Simulation summary

skutterudite RhSb3; r²SCAN; calculated band gap with SOC 0.00 eV